{"formula": "niobium aluminum nitride Nb3Al2N", "sg": "P4_132, No. 213", "xc": "r2SCAN", "mean net atomic charge of Nb from Bader analysis [e]": 0.65, "mean net atomic charge of Al from Bader analysis [e]": -0.12, "mean net atomic charge of N from Bader analysis [e]": -1.72}
{"formula": "scandium magnesium carbide Sc8MgC5", "sg": "C2/m, No. 12", "xc": "r2SCAN", "G-modulus [GPa]": 52.4, "E-modulus [GPa]": 132, "Poisson coefficient": 0.26, "D_calc [g/cm³]": 3.13, "bulk modulus B [GPa]": 88.9, "universal elastic anisotropy (A_U)": 0.74}
{"formula": "Sc3Ge2S", "sg": "Immm, No. 71", "xc": "r2SCAN", "elastic tensor component C11 [GPa]": 107, "elastic tensor component C12 [GPa]": 37.7, "elastic tensor component C13 [GPa]": 106, "elastic tensor component C22 [GPa]": 189, "elastic tensor component C23 [GPa]": 24.9, "elastic tensor component C33 [GPa]": 146}
{"formula": "Ti5Si", "sg": "Cmmm", "xc": "r2SCAN", "3d orbital population per Ti atom (occupied states)": 3.0, "centre of gravity of the occupied Ti 3d states with respect to the Fermi energy [eV]": -1.32, "3p orbital population per Si atom (occupied states)": 3.3, "centre of gravity of the occupied Si 3p states with respect to the Fermi energy [eV]": -3.27}
{"formula": "intermetallic Y3Zn2Al3", "sg": "Cmcm, No. 63", "xc": "r2SCAN", "(ρλ)_max (worst transport axis) [×10⁻¹⁶ Ω m²]": 39.5, "current spin polarization [%]": 3}
{"formula": "RhLa4PSe2", "sg": "P2/m, No. 10", "xc": "r²SCAN+rVV10", "real relative permittivity (n² − k²) at 633 nm": 9.5, "imaginary part of the dielectric function at 633 nm": 7.3}
{"formula": "intermetallic Mg6AuZn", "sg": "I4/mmm, No. 139", "xc": "r2SCAN", "(ρλ)_max (worst transport axis) [×10⁻¹⁶ Ω m²]": 11.3}
{"formula": "La3Co7Al2", "sg": "R-3m", "xc": "r2SCAN", "plasma energy [eV]": 1.84, "rms Fermi velocity ⟨v_F²⟩^(1/2) [×10⁵ m/s]": 1.98, "resistivity–mean free path product (ρλ) [×10⁻¹⁶ Ω m²]": 31.0, "lowest plasma frequency ω_p [eV]": 1.74, "ω_p,max [eV]": 2.04, "product of resistivity and electron mean free path along the most favourable axis [×10⁻¹⁶ Ω m²]": 26.6}
{"formula": "intermetallic Hf5Mn4Ga", "sg": "P4/mmm, No. 123", "xc": "r2SCAN", "DOS at E_F with SOC [per eV per atom]": 0.70}
{"formula": "intermetallic RhPt3Al", "sg": "Cmcm, No. 63", "xc": "r2SCAN", "CIE L*": 85, "a* value": -1, "CIELAB yellow-blue coordinate b*": 3, "colour coordinate C* (CIELAB)": 3}
{"formula": "zirconium tin silicide Zr5Sn3Si", "sg": "P6_3/mcm, No. 193", "case": "recoil-free γ-ray resonance absorption by tin-119", "xc": "r2SCAN", "Sn isomer shift relative to CaSnO3 or SnO2 [mm/s]": 1.71, "Sn Mössbauer ΔE_Q [mm/s]": 1.02, "EFG V_zz (Sn) [×10²¹ V/m²]": -11.6, "(V_xx − V_yy)/V_zz at the Sn site": 0.65}
{"formula": "manganese cobalt rhodium germanide MnCoRhGe", "sg": "F-43m, No. 216", "xc": "r2SCAN", "interband ε_2 at 3 eV": 13, "interband ε_2 at 5 eV": 11}
{"formula": "Fe2NiP", "sg": "I-4", "xc": "r2SCAN", "incompressibility [GPa]": 180}
{"formula": "barium copper iridium oxide Ba4CuIr2O9", "sg": "P1, No. 1", "xc": "r²SCAN+U", "net magnetization [T]": 0.047}
{"formula": "francium potassium lanthanum iodide Fr2KLaI6", "sg": "Fm-3m, No. 225", "xc": "r²SCAN+rVV10", "theoretical smallest direct gap [eV]": 3.80, "theoretical E_g (with SOC) [eV]": 3.55, "theoretical lowest direct energy gap with spin–orbit effects [eV]": 3.55}
{"formula": "rubidium manganese aluminum telluride RbMnAlTe3", "sg": "Cmcm, No. 63", "xc": "r²SCAN+rVV10", "mean atoms-in-molecules (AIM) basin volume for Rb [Å3]": 29.6, "mean atoms-in-molecules (AIM) basin volume for Mn [Å3]": 14.4, "mean atoms-in-molecules (AIM) basin volume for Al [Å3]": 8.0, "mean atoms-in-molecules (AIM) basin volume for Te [Å3]": 47.7}